Computed values

crystal  symmetry  case  theory  remark  result
PtCoAl  I4mm  -  GGA-PBEsol  -  density of states within about 0.2 eV of the Fermi level 1.111 states/eV per atom; mean Fermi velocity 2.634 10⁵ m/s; spin polarisation near the Fermi level -55.27 %; largest spin moment on one atom 0.809 μB
orthorhombic PtTiSi₂  Pmn2₁, orthorhombic  (010)-oriented surface, 11.2 Å film  GGA-PBEsol  -  density of states within about 0.2 eV of the Fermi level 0.758 states/eV per atom
tetragonal Bi₂Pt  I4/mmm, tetragonal  (100)-oriented surface, 6.8 Å film  GGA-PBE  -  density of states within about 0.2 eV of the Fermi level 0.569 states/eV per atom
rhombohedral ordered Zr₀.₅Ti₀.₅N  R3̄m, rhombohedral  -  optB86b-vdW  -  density of states within about 0.2 eV of the Fermi level 0.381 states/eV per atom
orthorhombic AlGaTaSc  Pmm2, orthorhombic  (110)-oriented surface, 4.7 Å film  GGA-PBEsol  -  density of states within about 0.2 eV of the Fermi level 0.999 states/eV per atom
hexagonal NbSe₂  P6₃/mmc, hexagonal  freestanding sheet, 3 layers  GGA-PBEsol  -  density of states within about 0.2 eV of the Fermi level 0.853 states/eV per atom
hexagonal WSiC₂  P6₃mc, hexagonal  -  GGA-PBEsol  -  density of states within about 0.2 eV of the Fermi level 0.458 states/eV per atom
gamma-CuTi-type AgTi  -  (100)-oriented surface, 7.2 Å film  GGA-PBEsol  doubtful  density of states within about 0.2 eV of the Fermi level 0.936 states/eV per atom
Sr2Pt2Cd  Immm  (100) surface, 9.1 Å film  r²SCAN  doubtful  density of states within about 0.2 eV of the Fermi level 0.435 states/eV per atom
TiW3  Cmmm  (010) surface, 9.0 Å film  GGA-PBEsol  doubtful  density of states within about 0.2 eV of the Fermi level 0.964 states/eV per atom
PtSeTe  Cm  (010) surface, 5.9 Å film  rev-vdW-DF2  -  density of states within about 0.2 eV of the Fermi level 0.444 states/eV per atom
tetragonal Mo₄Ta  I4/m, tetragonal  (110)-oriented surface, 14.9 Å film  AM05  -  density of states within about 0.2 eV of the Fermi level 0.593 states/eV per atom
tetragonal PbSc₃  I4/mmm, tetragonal  (100)-oriented surface, 4.3 Å film  GGA-PBEsol  -  density of states within about 0.2 eV of the Fermi level 2.088 states/eV per atom
rhombohedral PtTe  R3̄m, rhombohedral  freestanding sheet, 2 layers  r²SCAN  -  density of states within about 0.2 eV of the Fermi level 0.455 states/eV per atom
trigonal CoRu  P3̄m1, trigonal  -  GGA-PBEsol  -  density of states within about 0.2 eV of the Fermi level 1.069 states/eV per atom; mean Fermi velocity 3.618 10⁵ m/s; spin polarisation near the Fermi level -10.60 %; largest spin moment on one atom 1.484 μB
RhO2  P42/mnm  -  PBE+rVV10L  -  density of states within about 0.2 eV of the Fermi level 0.614 states/eV per atom
rhombohedral Ni₃S₂  R32, rhombohedral  (0001)-oriented surface, 7.0 Å film  GGA-PBE  -  density of states within about 0.2 eV of the Fermi level 1.177 states/eV per atom
rhombohedral NbSTe  R3m, rhombohedral  -  PBE+D3(BJ)  -  density of states within about 0.2 eV of the Fermi level 0.825 states/eV per atom; mean Fermi velocity 3.296 10⁵ m/s
orthorhombic ordered MnSe₀.₇₅Te₀.₂₅  Amm2, orthorhombic  freestanding sheet, 1 layer  DFT-LDA  -  density of states within about 0.2 eV of the Fermi level 0.515 states/eV per atom; spin polarisation near the Fermi level 47.01 %; largest spin moment on one atom 1.705 μB
orthorhombic W₃VSi₈  Immm, orthorhombic  (010)-oriented surface, 7.9 Å film  GGA-PBE  -  density of states within about 0.2 eV of the Fermi level 0.692 states/eV per atom
monoclinic TiHfGe₂Si₂  C2, monoclinic  (100)-oriented surface, 8.8 Å film  r²SCAN  -  density of states within about 0.2 eV of the Fermi level 0.447 states/eV per atom
hexagonal CsC₈  P6/mmm, hexagonal  (101̄0)-oriented surface, 4.3 Å film  DFT-LDA  -  density of states within about 0.2 eV of the Fermi level 0.202 states/eV per atom
tetragonal SnO  -  -  revPBE+D3(BJ)  -  density of states within about 0.2 eV of the Fermi level 0.040 states/eV per atom
orthorhombic NiPdGe₂  Pmc2₁, orthorhombic  (010)-oriented surface, 6.0 Å film  r²SCAN  -  density of states within about 0.2 eV of the Fermi level 0.573 states/eV per atom